{"compound": "Gd-Ni compound Gd2Ni", "space_group": "Pnma, No. 62", "method": "PBE", "density [g/cm³]": 8.58, "energy above competing phases [meV/atom]": 23, "cohesive energy [eV/atom]": 4.31, "states at Fermi level [per eV per atom]": 1.02}
{"compound": "Na2BaSn", "space_group": "Pmmn", "method": "PBE", "density [g/cm³]": 3.44, "cohesive energy [eV/atom]": 2.15, "states at Fermi level [per eV per atom]": 0.04}
{"compound": "sodium barium aluminum silicide (NaBaAl2Si2)", "space_group": "P-3m1, No. 164", "method": "r2SCAN", "density [g/cm³]": 2.93, "energy above competing phases [meV/atom]": 62, "cohesive energy [eV/atom]": 3.52, "states at Fermi level [per eV per atom]": 0.29}
{"compound": "low-temperature Na2Ti3Cl8", "method": "r2SCAN", "density [g/cm³]": 2.76, "energy above competing phases [meV/atom]": 43, "cohesive energy [eV/atom]": 3.90}
{"compound": "palladium lead sulfide (Pd3Pb2S2)", "space_group": "Imma, No. 74", "method": "r2SCAN", "density [g/cm³]": 9.04, "energy above competing phases [meV/atom]": 27, "cohesive energy [eV/atom]": 3.87, "states at Fermi level [per eV per atom]": 0.25, "experimental value": "Pd3Pb2S2 (laflammeite, monoclinic): density 9.41 g/cm³ (natural mineral, calculated from X-ray cell)"}
{"compound": "Cr(OH)Cl2·H2O", "space_group": "Cm, No. 8", "method": "r²SCAN+U+rVV10", "density [g/cm³]": 2.54}
{"compound": "zirconium nickel antimonide (Zr3Ni4Sb4)", "space_group": "I-42m, No. 121", "method": "r2SCAN", "density [g/cm³]": 7.47, "energy above competing phases [meV/atom]": -72, "cohesive energy [eV/atom]": 4.90}
{"compound": "CaCdSn", "space_group": "P63mc", "method": "PBE", "density [g/cm³]": 5.55, "energy above competing phases [meV/atom]": -80, "cohesive energy [eV/atom]": 2.46, "states at Fermi level [per eV per atom]": 0.13}